First-principles data

Task: estimate the r2SCAN result for an O atom (bonded to 2 In and 1 Zn; to 2 In, 1 Ga and 1 Zn without the defect; 3.37 Å from the defect) at an O vacancy holding one H (charge +1; as H on metal; the missing O was bonded to 2 Ga and 1 Zn; nearest metals Ga at 1.8 Å, Ga at 2.1 Å, Zn at 2.7 Å, In at 3.6 Å and In at 3.9 Å) in amorphous InGaZnO4 of low density (5.24 g/cm³) (remark: such values missed their lab check; a learned potential made the glass).
Answer: ¹⁷O quadrupolar coupling constant C_Q 2.86 MHz and asymmetry ηQ of the quadrupole coupling tensor 0.83